Simulation summary

r²SCAN run on La2Fe5Ni12 [C2/m] finished: ρ = 8.34 g cm⁻³, energy above the lowest-energy combination of other phases = 27 meV/atom, cohesive energy = 4.73 eV per atom, N(EF) = 0.71 per eV per atom
r²SCAN+U run on orthorhombic MnO4Zn3 [No. 31] finished: ρ = 5.35 g cm⁻³, energy above the lowest-energy combination of other phases = 12 meV/atom